Formula	Space group	Functional	Polycrystalline longitudinal elastic wave velocity v_l [km/s]	Polycrystalline transverse sound velocity [km/s]	Debye temperature (elastic) [K]
intermetallic ThIrBi	No. 216	DFT-PBEsol	3.687	1.851	209.0
ordered Cs₀.₅K₀.₅InF₃	No. 146	DFT-PBEsol	3.293	1.503	187.7
spinel CdAl2O4	Fd-3m	DFT (r2SCAN)	7.541	3.757	572.6
intermetallic Ca₄PdPt₃In₂	No. 1	DFT-PBEsol	3.763	1.942	230.5